| crystal | space group | method | density [g/cm³] | mean distance to the nearest neighbour [Å] | mean distance from Pt to its 8 nearest neighbours [Å] | mean distance from Ni to its 8 nearest neighbours [Å] |
|---|---|---|---|---|---|---|
| Ti2NiPtGe2 | P-4m2, no. 115 | HSE06 | 8.525 | 2.469 | 2.550 | 2.455 |